Simulation summary

We ran r2SCAN on LaPd₂Sn₂ [C2/m] and found that its density of electronic states at εF is 0.50 per eV per atom.